First-principles data

RbKCdO2(110) slab (No. 107), 11.3 Å thick layer
functional: SOGGA
IP: 3.94 eV

wurtz-stannite MgCu2SiS4, Ga at the Si position, substituted fraction x = 1/4
functional: r2SCAN
a: 7.530 angstrom
cell parameter along the b axis: 6.457 angstrom
unit-cell parameter c: 6.201 angstrom
average of the 4 shortest interatomic distances from the doping site: 2.269 angstrom
per-atom volume change ΔV/V0: 1.131 %

V2CrGaO6 (No. 146), neutral vanadium antisite on the Cr site, relative to the pure elements, supercell of 40 atoms
functional: r2SCAN
remark: doubtful
defect formation energy: -0.48 eV

HfTiSnS6 (No. 8), isolated sheet, 1 ML
functional: rVV10
cleavage energy Ecl: 0.37 J m-2

PdAuIn2 (No. 123), Mn at the Pd position, substituted fraction x = 1/8
functional: r2SCAN+rVV10
density of electronic states g(E) within roughly 0.4 eV on either side of the Fermi level: 0.282 states/eV per atom
degree of spin polarisation around EF: -10.12 %
total spin magnetic moment of the cell: 3.608 μB
maximum site-projected spin moment: 3.919 μB

PtBi2 (P-3m1), neutral Pt vacancy, 27-atom cell
functional: r2SCAN
density of electronic states g(E) within roughly 0.4 eV on either side of the Fermi level: 0.554 states/eV per atom

NbNi4Al5 (P4/mmm), (110) surface, 8.1 Å film
functional: r2SCAN+rVV10
electron work function: 4.69 eV

Mg2Y2Cu (No. 15)
functional: AM05
density of electronic states g(E) within roughly 0.4 eV on either side of the Fermi level: 0.888 states/eV per atom

La3Pt2In3 (No. 189)
functional: PET-OMat-S (machine-learned potential)
remark: without LO-TO splitting
top zone-centre optical mode: 135 1/cm

Ti2MnIr2CuGa2 (No. 115), neutral Ti antisite on the Cu site, 32-atom host supercell
functional: PBEsol
density of electronic states g(E) within roughly 0.4 eV on either side of the Fermi level: 0.507 states/eV per atom
degree of spin polarisation around EF: 8.03 %
total spin magnetic moment of the cell: 1.324 μB
maximum site-projected spin moment: 0.770 μB

LaCuO3 (P21/c), neutral Cu vacancy, 40-atom cell
functional: r2SCAN
average outward displacement of the defect's nearest neighbors: 0.208 angstrom
largest displacement of a host atom: 0.530 angstrom

Hf2Zr3Ti5Zn10 (I4mm)
functional: r2SCAN
average volume per atom: 16.7 Å^3/atom